Relaxed structures from a DFT study of interstitial H in amorphous In-W oxide (In:W = 5:1)

They can include metastable forms and reference structures, such as a clean host or a free molecule. Learned potentials proposed many of the starting structures, and made any amorphous part.

A periodic cell (HIn50O105W10, charge -1), relaxed in r2SCAN:
166
Lattice="13.115 0 0 0 13.115 0 0 0 13.115" pbc="T T T"
O 1.832 5.578 0.044
In 6.897 11.184 0.169
In 1.658 11.896 0.184
W 9.607 9.283 0.42
O 11.101 10.583 0.385
O 4.666 4.453 0.533
O 5.76 9.346 0.456
In 4.592 1.028 0.719
In 12.391 1.599 0.652
O 6.25 2.277 0.676
O 10.497 5.623 0.72
O 12.833 7.478 0.759
O 6.104 6.646 1.089
In 2.718 3.939 1.249
W 6.269 4.835 1.202
O 0.695 10.371 1.346
O 5.847 12.528 1.253
O 10.704 13.051 1.269
O 8.455 10.35 1.421
O 3.137 12.686 1.496
O 0.354 13.101 1.494
In 9.73 3.955 1.712
O 10.324 8.383 1.745
O 8.452 2.284 1.816
In 1.634 6.886 1.767
O 3.289 8.614 1.814
O 1.027 2.726 1.99
O 13.059 5.442 2.089
In 11.987 11.588 2.18
O 3.731 2.225 2.277
O 11.334 2.484 2.263
O 7.933 5.022 2.279
In 11.356 6.664 2.433
In 5.404 8.486 2.438
In 1.985 0.958 2.59
O 2.875 5.475 2.653
In 9.821 0.984 2.853
In 4.854 11.802 2.89
O 5.658 4.29 3.057
In 1.743 9.796 3.096
In 12.75 3.77 3.214
O 6.274 10.262 3.173
O 10.4 10.634 3.395
O 10.738 4.754 3.496
O 1.08 7.909 3.486
In 8.323 10.88 3.509
O 8.176 12.944 3.494
O 3.266 10.867 3.858
O 5.529 7.115 3.971
O 0.051 10.821 3.955
O 11.751 13.04 3.955
O 4.488 0.323 4.14
In 4.924 2.394 4.059
In 7.211 5.632 4.125
O 8.87 7.132 4.233
In 4.043 5.505 4.331
O 1.388 0.17 4.411
O 11.603 7.514 4.384
O 9.55 1.902 4.706
In 11.562 9.643 4.733
O 3.463 3.552 4.996
O 0.196 4.568 5.057
In 0.396 6.762 5.101
W 12.917 12.619 5.243
In 10.168 3.802 5.277
In 8.062 0.617 5.437
In 3.177 12.312 5.4
O 8.284 4.559 5.523
O 6.355 2.148 5.636
O 8.105 11.205 5.577
O 2.412 6.173 5.657
O 5.741 5.398 5.829
W 9.715 7.215 5.824
O 6.645 9.128 5.904
O 4.923 11.245 6.013
O 12.008 11.233 6.228
O 12.64 0.89 6.301
In 1.941 4.139 6.262
O 10.411 8.807 6.298
O 10.709 5.82 6.383
O 1.365 11.761 6.425
In 5.717 7.379 6.468
O 0.717 8.382 6.54
W 6.557 10.814 6.531
In 6.913 3.918 6.937
O 8.296 7.164 6.892
O 6.848 12.846 6.919
O 3.383 0.555 7.008
O 9.566 0.216 7.146
O 10.591 3.179 7.192
O 4.031 8.377 7.185
In 5.363 1.105 7.379
In 2.345 7.256 7.546
In 0.22 10.127 7.492
O 1.117 3.072 7.793
O 3.441 5.077 7.909
In 12.253 2.222 7.958
O 5.216 3.127 8.012
O 0.654 6 8.009
In 1.762 13.06 8.146
O 7.639 2.036 8.209
O 6.461 10.462 8.298
O 6.106 7.241 8.511
W 8.842 0.779 8.644
In 10.13 4.645 8.613
O 7.989 4.854 8.554
O -0.001 0.649 8.975
In 8.102 7.237 9.035
O 0.994 11.226 9.068
O 10.338 6.673 9.175
In 12.388 6.995 9.208
In 4.787 8.726 9.19
O 12.431 9.05 9.186
O 5.291 0.028 9.269
W 4.175 4.105 9.278
O 8.893 9.186 9.344
O 10.175 1.581 9.546
O 11.971 3.756 9.481
In 0.883 4.414 9.476
O 2.648 8.113 9.564
O 3.888 10.725 9.607
O 8.217 12.549 9.643
O 3.662 2.456 9.944
O 2.724 0.034 10.036
In 10.686 9.661 10.125
In 7.568 10.588 10.146
O 5.507 4.811 10.2
O 2.811 4.856 10.364
In 1.916 9.988 10.472
O 10.877 11.643 10.547
W 4.475 12.241 10.524
In 7.527 4.294 10.604
In 12.741 12.585 10.608
O 1.181 2.672 10.688
O 9.632 4.384 10.743
O 6.273 9.03 10.659
O 0.394 6.109 10.789
O 7.804 6.432 11.019
In 11.006 2.823 11.206
W 2.445 1.605 11.26
O 7.469 2.317 11.305
In 2.421 6.692 11.358
O 5.972 11.631 11.383
H 11.478 6.177 11.577
O 0.371 10.943 11.743
O 4.185 0.475 11.853
O 11.579 0.806 11.902
In 9.737 6.303 11.914
O 4.315 7.464 11.891
O 1.205 0.445 12.022
O 10.757 8.627 11.981
O 3.202 11.017 12.049
O 1.723 8.596 12.137
O 8.659 10.679 12.075
In 6.412 7.641 12.187
In 10.134 12.358 12.43
O 12.391 3.429 12.665
O 2.958 2.41 12.796
O 8.195 0.171 12.901
O 9.617 2.687 12.858
O 7.373 4.445 12.932
In 12.752 5.47 12.92
In 3.703 9.175 12.935
In 12.847 9.256 12.88
W 7.913 1.942 13.045
O 8.446 7.99 12.978

A periodic cell (HIn50O105W10, charge -1), relaxed in HSE06:
166
Lattice="13.115 0 0 0 13.115 0 0 0 13.115" pbc="T T T"
O 1.867 5.59 0.049
In 6.899 11.156 0.153
In 1.648 11.909 0.179
O 5.761 9.311 0.437
W 9.651 9.319 0.392
O 4.698 4.394 0.543
O 11.09 10.676 0.454
In 4.579 0.994 0.697
In 12.344 1.639 0.685
O 6.256 2.176 0.664
O 10.531 5.597 0.736
O 12.857 7.482 0.757
O 6.109 6.601 0.954
W 6.283 4.818 1.211
O 5.81 12.473 1.214
O 10.701 0.015 1.298
In 2.741 3.926 1.256
O 0.702 10.405 1.345
O 8.443 10.31 1.408
O 0.337 0.021 1.47
O 3.111 12.703 1.49
O 10.353 8.395 1.697
O 8.439 2.34 1.822
In 9.715 3.983 1.758
In 1.661 6.886 1.762
O 3.302 8.614 1.763
O 1.033 2.754 2.014
O 13.067 5.462 2.089
In 11.968 11.646 2.201
O 3.723 2.199 2.268
O 11.333 2.522 2.308
O 7.938 5.12 2.275
In 11.38 6.69 2.429
In 5.381 8.522 2.426
In 1.957 0.966 2.573
O 2.891 5.468 2.643
In 9.781 1.029 2.86
In 4.841 11.819 2.878
O 5.701 4.258 3.027
In 1.73 9.821 3.083
In 12.754 3.807 3.222
O 6.248 10.279 3.152
O 10.379 10.664 3.388
O 10.738 4.786 3.505
O 1.159 7.918 3.474
In 8.305 10.893 3.478
O 8.182 12.949 3.514
O 5.521 7.055 3.811
O 3.26 10.876 3.829
O 0.032 10.823 3.937
In 4.902 2.401 4.041
O 11.769 13.047 3.985
O 4.515 0.317 4.148
In 7.2 5.706 4.114
In 4.04 5.555 4.33
O 8.854 7.202 4.28
O 11.641 7.564 4.35
O 1.397 0.154 4.392
O 9.5 1.936 4.707
In 11.521 9.675 4.72
O 3.487 3.6 4.982
O 0.243 4.623 5.027
In 0.424 6.804 5.073
W 12.944 12.606 5.243
In 10.12 3.834 5.267
In 8.009 0.66 5.418
In 3.197 12.303 5.397
O 8.236 4.582 5.493
O 8.04 11.068 5.535
O 6.321 2.178 5.626
O 2.421 6.198 5.682
O 5.736 5.471 5.831
W 9.697 7.245 5.856
O 6.491 9.05 5.897
O 4.829 11.171 6.11
In 1.957 4.161 6.242
O 12.033 11.218 6.222
O 12.681 0.861 6.308
O 10.68 5.831 6.306
O 10.446 8.807 6.31
O 1.379 11.745 6.403
O 0.751 8.378 6.534
W 6.507 10.748 6.498
In 5.749 7.333 6.699
O 6.756 12.812 6.758
In 6.869 3.916 6.894
O 8.3 7.195 6.949
O 3.365 0.557 7
O 9.525 0.184 7.124
O 10.657 3.2 7.149
In 5.35 1.077 7.37
O 4.061 8.254 7.434
In 0.22 10.102 7.479
In 2.295 7.254 7.585
O 1.103 3.127 7.768
In 12.291 2.219 7.939
O 3.45 5.032 7.901
O 5.215 3.102 8.018
O 0.626 6.027 8.104
In 1.775 13.008 8.141
O 7.613 1.946 8.177
O 6.609 10.468 8.245
O 7.993 4.743 8.519
W 8.855 0.759 8.631
In 10.125 4.581 8.609
O 6.186 7.19 8.692
O 0.028 0.639 8.964
O 1.009 11.187 9.04
O 10.33 6.607 9.061
In 8.198 7.267 9.101
O 12.409 9.032 9.167
O 5.268 13.057 9.234
W 4.157 4.074 9.273
In 12.342 6.988 9.292
O 8.972 9.19 9.419
O 10.168 1.596 9.513
O 11.969 3.712 9.486
In 0.862 4.405 9.489
In 4.728 8.518 9.464
O 2.486 8.088 9.608
O 8.23 12.542 9.626
O 3.923 10.637 9.682
O 3.652 2.44 9.935
O 2.737 0.002 10.024
In 10.752 9.756 10.144
In 7.607 10.596 10.131
O 5.484 4.759 10.199
O 2.797 4.873 10.337
In 7.513 4.262 10.543
In 1.892 9.987 10.484
W 4.473 12.197 10.519
O 10.886 11.725 10.564
In 12.75 12.632 10.626
O 1.209 2.652 10.675
O 9.625 4.36 10.736
O 6.364 9.052 10.689
O 0.318 6.055 10.868
O 7.794 6.363 11.044
In 11.007 2.817 11.214
W 2.455 1.579 11.252
O 7.485 2.324 11.293
In 2.363 6.695 11.356
O 5.972 11.635 11.383
H 11.352 6.426 11.557
O 4.332 7.582 11.638
O 0.363 10.947 11.728
O 4.182 0.462 11.828
O 11.59 0.836 11.923
O 1.216 0.423 11.991
In 9.674 6.181 11.989
O 10.869 8.807 12.009
O 8.678 10.721 12.087
O 3.189 11.02 12.065
In 6.463 7.653 12.185
O 1.733 8.599 12.173
In 10.143 12.402 12.464
O 12.387 3.453 12.666
O 2.944 2.385 12.784
O 8.227 0.222 12.903
O 9.637 2.696 12.875
In 12.765 5.475 12.946
O 8.541 8.01 12.892
In 3.712 9.178 12.903
In 12.863 9.282 12.913
W 7.919 1.982 13.032
O 7.407 4.33 12.992

A periodic cell (HIn50O105W10, charge -1), relaxed in r2SCAN:
166
Lattice="13.115 0 0 0 13.115 0 0 0 13.115" pbc="T T T"
O 1.976 5.56 0.117
O 8.202 8.034 0.145
In 6.92 11.204 0.166
In 1.675 11.934 0.184
O 11.112 10.434 0.335
O 10.688 5.612 0.45
W 9.521 9.184 0.484
O 5.771 9.364 0.457
In 12.345 1.495 0.592
O 6.273 2.145 0.562
O 4.735 4.353 0.574
In 4.57 0.999 0.691
O 12.87 7.471 0.791
O 6.025 6.634 1.085
W 6.308 4.851 1.226
O 5.825 12.506 1.244
O 10.72 13.006 1.216
In 2.792 3.918 1.321
O 0.709 10.385 1.351
O 8.499 10.438 1.434
O 3.136 12.685 1.534
O 0.357 13.103 1.517
In 9.771 3.995 1.568
O 8.457 2.323 1.759
In 1.736 6.939 1.751
O 10.253 8.314 1.829
O 3.347 8.636 1.843
O 1.086 2.751 2.034
O 0.019 5.42 2.116
In 12 11.55 2.131
O 11.337 2.486 2.21
O 3.783 2.19 2.305
O 8.003 5.075 2.264
In 11.454 6.693 2.358
In 5.436 8.501 2.466
In 1.98 0.966 2.597
O 2.935 5.503 2.683
In 9.816 0.997 2.791
In 4.882 11.818 2.919
O 5.74 4.286 3.074
In 1.782 9.844 3.082
In 12.753 3.731 3.205
O 6.296 10.27 3.192
O 10.742 4.791 3.412
O 10.434 10.658 3.364
O 1.11 7.948 3.452
In 8.351 10.9 3.515
O 8.187 12.966 3.454
O 0.082 10.848 3.945
O 3.298 10.886 3.899
O 11.762 13.096 3.894
O 5.537 7.119 3.99
In 4.957 2.389 4.087
In 7.236 5.635 4.135
O 4.584 0.308 4.224
O 8.786 7.168 4.267
O 1.407 0.182 4.424
In 4.07 5.511 4.371
O 11.613 7.498 4.36
O 9.505 1.93 4.647
In 11.609 9.613 4.646
O 3.482 3.554 5.002
O 0.194 4.546 5.042
In 0.433 6.718 4.983
In 10.162 3.786 5.188
W 12.89 12.665 5.201
In 8.008 0.632 5.396
In 3.174 12.338 5.435
O 8.015 11.268 5.549
O 6.413 2.24 5.64
O 8.427 4.78 5.638
O 2.401 6.165 5.663
O 5.791 5.418 5.841
W 9.592 7.318 5.865
O 6.57 9.157 5.943
O 10.174 8.981 6.095
O 11.937 11.293 6.126
O 4.82 11.241 6.202
O 12.619 0.935 6.266
In 1.957 4.118 6.281
O 1.324 11.766 6.446
In 5.64 7.408 6.503
O 0.554 8.311 6.511
W 6.509 10.851 6.568
O 10.831 6.232 6.717
O 6.781 12.909 6.897
O 3.327 0.616 7.023
In 6.963 3.976 6.979
O 8.248 7.288 7.004
O 9.501 0.279 7.088
O 10.703 3.382 7.12
O 3.961 8.356 7.29
In 5.32 1.154 7.426
In 0.114 10.188 7.415
In 2.307 7.189 7.593
In 12.269 2.264 7.942
O 1.068 3.2 7.851
O 3.409 5.095 7.901
O 5.202 3.19 7.993
O 0.55 6.117 8.119
In 12.099 7.498 8.144
O 7.607 2.083 8.228
In 1.742 13.018 8.176
O 6.582 10.537 8.318
O 5.991 7.115 8.537
W 8.822 0.823 8.615
In 10.192 4.77 8.638
O 8.042 4.891 8.599
O 13.078 0.628 8.95
O 0.876 11.125 9.094
In 7.931 7.396 9.17
O 5.192 13.065 9.249
W 4.141 4.12 9.297
O 9.008 9.198 9.299
O 10.195 1.621 9.447
In 4.691 8.549 9.383
O 11.928 3.719 9.5
O 10.439 6.734 9.501
In 0.725 4.58 9.567
O 2.538 8.031 9.627
O 3.841 10.612 9.671
O 8.262 12.598 9.66
O 3.662 2.47 9.93
O 2.652 -0.001 10.066
In 10.878 9.352 10.092
In 7.703 10.603 10.131
O 5.492 4.763 10.248
O 2.764 4.92 10.335
O 6.498 8.904 10.514
In 1.816 9.887 10.523
W 4.438 12.159 10.55
In 7.556 4.336 10.633
O 10.942 11.373 10.555
In 12.709 12.504 10.555
O 1.21 2.722 10.658
O 12.835 8.636 10.708
O 9.7 4.416 10.782
H 12.939 7.635 10.791
O 0.25 6.052 11.088
O 7.841 6.446 11.096
O 7.586 2.332 11.248
In 11.012 2.761 11.184
W 2.412 1.61 11.263
O 5.969 11.55 11.346
In 2.383 6.691 11.421
In 9.918 6.336 11.666
O 4.368 7.602 11.668
O 4.171 0.449 11.826
O 11.517 0.7 11.819
O 0.449 11.024 11.807
O 10.443 8.385 12.033
O 1.155 0.532 12.079
O 8.632 10.631 12.09
O 3.227 11.053 12.074
In 6.417 7.66 12.2
O 1.859 8.573 12.325
In 10.153 12.207 12.389
O 12.442 3.311 12.646
O 2.977 2.413 12.792
O 9.684 2.666 12.849
O 8.236 0.142 12.857
In 12.894 9.238 12.863
W 7.946 1.91 12.998
O 7.396 4.401 12.963
In 12.903 5.316 13.025
In 3.757 9.228 12.956

A periodic cell (HIn50O105W10, charge -1), relaxed in HSE06:
166
Lattice="13.115 0 0 0 13.115 0 0 0 13.115" pbc="T T T"
O 1.984 5.563 0.125
O 8.185 8.068 0.134
In 6.907 11.186 0.164
In 1.668 11.953 0.17
O 11.105 10.438 0.329
O 10.7 5.62 0.436
O 5.76 9.351 0.449
O 6.284 2.058 0.532
W 9.512 9.191 0.466
In 12.285 1.507 0.606
O 4.757 4.299 0.606
In 4.557 0.982 0.688
O 12.89 7.5 0.814
O 6.023 6.6 1.016
W 6.316 4.842 1.236
O 5.792 12.47 1.229
O 10.709 13.022 1.235
In 2.803 3.913 1.336
O 0.707 10.423 1.35
O 8.492 10.436 1.424
O 0.34 0.021 1.486
O 3.107 12.707 1.52
In 9.77 4.02 1.569
O 8.456 2.352 1.753
In 1.747 6.934 1.752
O 10.235 8.305 1.794
O 3.35 8.647 1.821
O 1.106 2.781 2.095
O 0.003 5.428 2.095
In 11.995 11.575 2.129
O 11.33 2.504 2.232
O 3.782 2.174 2.304
O 8.004 5.111 2.259
In 11.468 6.72 2.35
In 5.421 8.518 2.454
In 1.959 0.972 2.588
O 2.945 5.503 2.678
In 9.79 1.025 2.791
In 4.873 11.825 2.92
O 5.77 4.272 3.07
In 1.77 9.856 3.069
In 12.749 3.764 3.21
O 6.279 10.278 3.175
O 10.418 10.678 3.337
O 10.741 4.8 3.42
O 1.185 7.947 3.458
In 8.338 10.921 3.488
O 8.189 12.977 3.474
O 5.551 7.085 3.896
O 0.068 10.846 3.929
O 3.278 10.906 3.869
O 11.779 13.092 3.915
In 4.933 2.393 4.088
In 7.235 5.66 4.128
O 4.578 0.307 4.219
O 8.801 7.165 4.314
O 11.662 7.555 4.325
O 1.411 0.168 4.412
In 4.074 5.543 4.364
In 11.57 9.651 4.631
O 9.488 1.933 4.654
O 3.498 3.591 5
O 0.237 4.606 5.013
In 0.459 6.766 4.988
In 10.126 3.791 5.183
W 12.912 12.655 5.199
In 7.976 0.657 5.392
In 3.193 12.323 5.436
O 7.989 11.188 5.52
O 6.39 2.249 5.636
O 8.381 4.747 5.62
O 2.421 6.189 5.683
O 5.786 5.46 5.841
W 9.594 7.348 5.901
O 6.533 9.1 5.956
O 10.176 9.003 6.1
O 11.967 11.273 6.124
O 4.793 11.162 6.188
O 12.645 0.909 6.27
In 1.965 4.152 6.262
O 1.338 11.757 6.436
O 0.61 8.314 6.538
W 6.492 10.81 6.535
In 5.648 7.38 6.605
O 10.85 6.269 6.681
O 6.699 12.87 6.776
O 3.336 0.576 7.033
In 6.922 3.964 6.959
O 9.454 0.263 7.092
O 10.76 3.415 7.091
O 8.283 7.282 7.061
In 5.32 1.132 7.441
O 3.978 8.312 7.377
In 0.134 10.173 7.4
In 2.291 7.198 7.618
O 1.068 3.247 7.826
In 12.308 2.274 7.926
O 3.428 5.091 7.914
O 5.182 3.171 7.994
O 7.548 1.985 8.223
O 0.543 6.139 8.164
In 12.08 7.494 8.18
In 1.75 12.98 8.176
O 6.635 10.547 8.279
W 8.819 0.81 8.626
In 10.181 4.725 8.646
O 8.047 4.768 8.581
O 6.031 7.108 8.611
O 13.099 0.625 8.941
O 0.882 11.098 9.078
In 7.959 7.449 9.214
W 4.138 4.113 9.3
O 9.031 9.225 9.337
O 5.199 13.03 9.254
O 10.169 1.652 9.433
In 4.68 8.51 9.447
O 11.935 3.695 9.501
O 10.408 6.693 9.478
In 0.721 4.582 9.573
O 2.514 8.034 9.651
O 3.852 10.598 9.701
O 8.283 12.585 9.661
O 3.664 2.473 9.94
O 2.674 13.113 10.049
In 10.898 9.398 10.109
In 7.695 10.614 10.131
O 5.493 4.736 10.236
O 2.768 4.927 10.33
O 6.511 8.918 10.525
In 1.809 9.887 10.529
O 1.231 2.718 10.646
In 7.563 4.332 10.618
O 10.963 11.4 10.572
W 4.432 12.152 10.554
In 12.719 12.529 10.565
O 9.705 4.415 10.787
H 12.918 7.643 10.828
O 12.815 8.636 10.759
O 0.249 6.033 11.111
O 7.847 6.435 11.1
O 7.614 2.344 11.246
In 11.013 2.767 11.192
W 2.417 1.608 11.257
In 2.367 6.69 11.426
O 5.958 11.557 11.356
O 4.371 7.621 11.639
In 9.929 6.331 11.653
O 4.159 0.448 11.821
O 11.509 0.706 11.826
O 0.455 11.026 11.797
O 1.16 0.512 12.025
O 10.407 8.389 12.017
O 8.627 10.654 12.092
O 3.223 11.056 12.082
In 6.415 7.659 12.195
O 1.867 8.576 12.325
In 10.151 12.217 12.397
O 12.447 3.303 12.652
O 8.271 0.176 12.85
O 2.946 2.396 12.792
O 9.702 2.679 12.862
In 3.755 9.234 12.945
In 12.913 9.256 12.886
W 7.957 1.93 12.99
O 7.392 4.335 12.993
In 12.911 5.301 13.036
